First-principles data

Mg₂RhTe (Cmcm, orthorhombic)
functional: r2SCAN
real part of the relative permittivity at 633 nm: 5.2
imaginary part of the dielectric function at 633 nm: 9.3

BaLaZn10 (Pmmm)
functional: r2SCAN
real part of the relative permittivity at 633 nm: -2.3
imaginary part of the dielectric function at 633 nm: 31

W₂TeSe₃ (Pm, monoclinic)
functional: r2SCAN+rVV10
real part of the relative permittivity at 633 nm: 8.3
imaginary part of the dielectric function at 633 nm: 6.9

Ag₄SbSe₅ (I4/m, tetragonal)
functional: r2SCAN
real part of the relative permittivity at 633 nm: 0.53
imaginary part of the dielectric function at 633 nm: 6.9

Sc₆P₂OS₃ (C2/m, monoclinic)
functional: r2SCAN
real part of the relative permittivity at 633 nm: -0.38
imaginary part of the dielectric function at 633 nm: 3.6

Zr2Rh3Si4 (Cmce)
functional: r2SCAN
real part of the relative permittivity at 633 nm: 3.0
imaginary part of the dielectric function at 633 nm: 19

Mg₂CuAg₅ (Pbam, orthorhombic)
functional: r2SCAN
real part of the relative permittivity at 633 nm: -15
imaginary part of the dielectric function at 633 nm: 1.7

Au₂InGaTe₄ (I4̄, tetragonal)
functional: r2SCAN+rVV10
real part of the relative permittivity at 633 nm: 6.6
imaginary part of the dielectric function at 633 nm: 10

MgIr₂Ge (Fm3̄m, cubic)
functional: r2SCAN
real part of the relative permittivity at 633 nm: 2.2
imaginary part of the dielectric function at 633 nm: 19

Sr4MgAg3 (Pmm2)
functional: r2SCAN
real part of the relative permittivity at 633 nm: -9.6
imaginary part of the dielectric function at 633 nm: 6.9

Mg₂Pt₂In (C2/c, monoclinic)
functional: r2SCAN
real part of the relative permittivity at 633 nm: -2.9
imaginary part of the dielectric function at 633 nm: 13

CrZn₆ (Fm3̄m, cubic)
functional: r2SCAN
real part of the relative permittivity at 633 nm: -3.3
imaginary part of the dielectric function at 633 nm: 31

HfNb₃C₂As₂ (P3m1, trigonal)
functional: r2SCAN
real part of the relative permittivity at 633 nm: -0.33
imaginary part of the dielectric function at 633 nm: 23

Nb₂NiB₃ (Fmmm, orthorhombic)
functional: r2SCAN
real part of the relative permittivity at 633 nm: 7.7
imaginary part of the dielectric function at 633 nm: 21

TiPd₅Ag₂ (I4/mmm, tetragonal)
functional: r2SCAN
real part of the relative permittivity at 633 nm: -4.4
imaginary part of the dielectric function at 633 nm: 46

Pd₄Au₂Zn₃ (C2/m, monoclinic)
functional: r2SCAN
real part of the relative permittivity at 633 nm: -8.9
imaginary part of the dielectric function at 633 nm: 13